delafossite copper indium oxide / an independent-particle absorption spectrum (r²SCAN, shifted to HSE06's gap) / high-frequency dielectric constant ε_∞ in the independent-particle approximation: 4.29 / long-wavelength birefringence in the independent-particle approximation: 0.157 / index of refraction n(λ → ∞) at the independent-particle level: 2.07 / spread of the absorption onset energy E_onset between polarisations: 0.31 eV / calculated absorption onset relative to the band gap: 1.39 eV
WSeBr4 (space group I4) / r²SCAN+D4 with independent particles and r²SCAN+D4's gap / high-frequency dielectric constant ε_∞ in the independent-particle approximation: 6.38 / spread of the absorption onset energy E_onset between polarisations: 0.03 eV
LiScCl4 (space group P2/m) / r²SCAN+rVV10 with independent particles and HSE06's gap / high-frequency dielectric constant ε_∞ in the independent-particle approximation: 3.29 / Abbe's number: 31.2 / spread of the absorption onset energy E_onset between polarisations: 0.81 eV / α(589 nm): 0.00 per μm
Mg4SbBr5 (space group C2/m) / r²SCAN+rVV10 with independent particles and HSE06's gap / high-frequency dielectric constant ε_∞ in the independent-particle approximation: 4.69 / spread of the absorption onset energy E_onset between polarisations: 1.79 eV / photovoltaic efficiency limit for an absorber thickness of 500 nm: 16.0 % / α(589 nm): 0.96 per μm
Hg3TiMoO2F8 (space group Pc) / r²SCAN with independent particles and HSE06's gap / high-frequency dielectric constant ε_∞ in the independent-particle approximation: 4.01 / Abbe's number: 7.8 / spread of the absorption onset energy E_onset between polarisations: 0.09 eV / α(589 nm): 0.00 per μm
K2Zn3SiAs4 (space group C222) / r²SCAN with independent particles and r²SCAN's gap / high-frequency dielectric constant ε_∞ in the independent-particle approximation: 9.23 / spread of the absorption onset energy E_onset between polarisations: 0.05 eV
HgTeO4 (space group P2/c) / r²SCAN+rVV10 with independent particles and HSE06's gap / high-frequency dielectric constant ε_∞ in the independent-particle approximation: 4.23 / spread of the absorption onset energy E_onset between polarisations: 0.56 eV / photovoltaic efficiency limit for an absorber thickness of 500 nm: 4.0 % / α(589 nm): 0.00 per μm
Hg2TaOF4 (space group P-1) / r²SCAN+rVV10 with independent particles and HSE06's gap / high-frequency dielectric constant ε_∞ in the independent-particle approximation: 5.36 / spread of the absorption onset energy E_onset between polarisations: 1.30 eV / photovoltaic efficiency limit for an absorber thickness of 500 nm: 10.5 % / α(589 nm): 0.00 per μm
CuMgAsSe4 (space group I-4) / r²SCAN+rVV10 with independent particles and HSE06's gap / high-frequency dielectric constant ε_∞ in the independent-particle approximation: 9.40 / spread of the absorption onset energy E_onset between polarisations: 0.06 eV / α(589 nm): 43.56 per μm
Na2PdC2 (space group P-3m1) / r²SCAN+rVV10 with independent particles and HSE06's gap / high-frequency dielectric constant ε_∞ in the independent-particle approximation: 6.24 / spread of the absorption onset energy E_onset between polarisations: 0.16 eV / photovoltaic efficiency limit for an absorber thickness of 500 nm: 17.3 % / α(589 nm): 10.15 per μm
ThTiBr4Cl4 (space group I-4) / r²SCAN+rVV10 with independent particles and HSE06's gap / high-frequency dielectric constant ε_∞ in the independent-particle approximation: 3.94 / Abbe's number: 12.4 / spread of the absorption onset energy E_onset between polarisations: 0.03 eV / photovoltaic efficiency limit for an absorber thickness of 500 nm: 2.6 % / α(589 nm): 0.00 per μm
Bi2ICl (space group C2/m), gap: HSE06, wavelength: 589, thickness: 500 / r²SCAN+rVV10 with independent particles and HSE06's gap / high-frequency dielectric constant ε_∞ in the independent-particle approximation: 8.96
cubic calcium metatantalate / r²SCAN with independent particles and G0W0's gap / high-frequency dielectric constant ε_∞ in the independent-particle approximation: 4.29 / Abbe's number: 27.7 / spread of the absorption onset energy E_onset between polarisations: 0.00 eV / α(285 nm): 0.00 per μm
SrCa2Mg6N6 (space group P-31m) / r²SCAN with independent particles and HSE06's gap / high-frequency dielectric constant ε_∞ in the independent-particle approximation: 4.91 / Abbe's number: 13.6 / spread of the absorption onset energy E_onset between polarisations: 0.06 eV / photovoltaic efficiency limit for an absorber thickness of 500 nm: 3.1 % / α(589 nm): 0.00 per μm
ZnTi3Nb2O12 (space group Cmmm) / r²SCAN with independent particles and HSE06's gap / high-frequency dielectric constant ε_∞ in the independent-particle approximation: 5.73 / Abbe's number: 16.6 / spread of the absorption onset energy E_onset between polarisations: 0.15 eV / α(589 nm): 0.00 per μm
Ra3Ga2Se6 (space group C2/c) / r²SCAN+rVV10 with independent particles and HSE06's gap / high-frequency dielectric constant ε_∞ in the independent-particle approximation: 5.47 / Abbe's number: 12.3 / spread of the absorption onset energy E_onset between polarisations: 0.43 eV / photovoltaic efficiency limit for an absorber thickness of 500 nm: 4.9 % / α(589 nm): 0.00 per μm